Calculated properties

antiparallel bilayer of H-WTe2 on GaS midway between AbbA BaB and AbbA CbC stacking, sites lettered from the bottom, anions in capitals, strained to a common lattice; optB86b-vdW (remark: not checked against measurements); electrostatic potential difference (vacuum above minus vacuum below): 13.0 mV
a bilayer of ZrSSe (Se-Zr-S from the bottom) on SnS2 in AbC AbC stacking, sites lettered from the bottom, anions in capitals, strained to a common lattice; HSE06-D3(BJ) on r²SCAN+rVV10 geometries (remark: not checked against measurements); electrostatic potential difference (vacuum above minus vacuum below): 45.7 mV
bilayer of HfSSe (S-Hf-Se from the bottom) in AbC CaB stacking, sites lettered from the bottom, anions in capitals; rev-vdW-DF2 (remark: not checked against measurements); electrostatic potential difference (vacuum above minus vacuum below): -59.9 mV
an antiparallel bilayer of CdI2-type ZnBr2 on ZrS2 in AbC AcB stacking, sites lettered from the bottom, anions in capitals, strained to a common lattice; rev-vdW-DF2 (remark: not checked against measurements); electrostatic potential difference (vacuum above minus vacuum below): 117.1 mV; frequency of the shearing vibration between rigid layers: 16.6 cm⁻¹; rigid-layer LBM frequency: 34.4 cm⁻¹
parallel two-layer stack with ZrSe₂ (AbC) below and MgBr₂ (AbC) above, sites lettered from the bottom, anions in capitals, strained to a common lattice; HSE06-D3(BJ) on r²SCAN+rVV10 geometries (remark: not checked against measurements); electrostatic potential difference (vacuum above minus vacuum below): 95.6 mV
antiparallel bilayer of GaSe-type InS on ZrSe2 midway between AbC AccA and AbC BaaB stacking, sites lettered from the bottom, anions in capitals, strained to a common lattice; rev-vdW-DF2 (remark: not checked against measurements); electrostatic potential difference (vacuum above minus vacuum below): -25.9 mV
a bilayer of BiTeI (Te-Bi-I from the bottom) in AbC CaB stacking, sites lettered from the bottom, anions in capitals; optB86b-vdW (remark: not checked against measurements); electrostatic potential difference (vacuum above minus vacuum below): -716.6 mV
a bilayer of WSiGeN4 (N-Si-N-W-N-Ge-N from the bottom) midway between AbBcBbA BaAcAaB and AbBcBbA CbBaBbC stacking, sites lettered from the bottom, anions in capitals; HSE06-D3(BJ) on r²SCAN+rVV10 geometries (remark: not checked against measurements); electrostatic potential difference (vacuum above minus vacuum below): -1020.7 mV
antiparallel bilayer of CdI2-type ZnCl2 on HfS2 midway between AbC AcB and AbC BaC stacking, sites lettered from the bottom, anions in capitals, strained to a common lattice; HSE06-D3(BJ) on r²SCAN+rVV10 geometries (remark: not checked against measurements); electrostatic potential difference (vacuum above minus vacuum below): 53.9 mV
bilayer of GaSe-type GaInSe2 (Se-Ga-In-Se from the bottom) in AbbA AbbA stacking, sites lettered from the bottom, anions in capitals; rev-vdW-DF2 (remark: not checked against measurements); electrostatic potential difference (vacuum above minus vacuum below): -332.0 mV
antiparallel bilayer of GaSe-type AlSe on GaSe in AbbA AccA stacking, sites lettered from the bottom, anions in capitals, strained to a common lattice; rev-vdW-DF2 (remark: not checked against measurements); electrostatic potential difference (vacuum above minus vacuum below): 16.0 mV
bilayer of ZrSSe (S-Zr-Se from the bottom) in AbC CbA stacking, sites lettered from the bottom, anions in capitals; rev-vdW-DF2 (remark: not checked against measurements); electrostatic potential difference (vacuum above minus vacuum below): -130.1 mV
PtSSe (S-Pt-Se from the top) on GaS in the AbbA AcB stacking, sites lettered from the bottom, anions in capitals, strained to a common lattice; optB86b-vdW (remark: not checked against measurements); electrostatic potential difference (vacuum above minus vacuum below): -785.8 mV
vertically stacked bilayer of ZrSSe over ZrS₂ (ZrSSe ordered Se-Zr-S from below) in AbC AbC stacking, sites lettered from the bottom, anions in capitals, strained to a common lattice; rev-vdW-DF2 (remark: not checked against measurements); electrostatic potential difference (vacuum above minus vacuum below): 16.8 mV; frequency of the shearing vibration between rigid layers: 20.9 cm⁻¹; rigid-layer LBM frequency: 39.4 cm⁻¹
a bilayer of PtSSe (Se-Pt-S from the bottom) on SnS2 in AbC BaC stacking, sites lettered from the bottom, anions in capitals, strained to a common lattice; rev-vdW-DF2 (remark: not checked against measurements); electrostatic potential difference (vacuum above minus vacuum below): -835.4 mV; frequency of the shearing vibration between rigid layers: 15.9 cm⁻¹; rigid-layer LBM frequency: 27.3 cm⁻¹
bilayer of GaSe-type In2SSe (S-In-In-Se from the bottom) in AbbA AccA stacking, sites lettered from the bottom, anions in capitals; optB86b-vdW (remark: not checked against measurements); electrostatic potential difference (vacuum above minus vacuum below): 474.2 mV